{"compound": "In atom adsorbed on the surface of a freestanding 1T-HfSe2 monolayer", "method": "rev-vdW-DF2", "remark": "depends on the cell's size; not checked against measurements", "energy of formation when neutral, from solid indium [eV]": 0.16}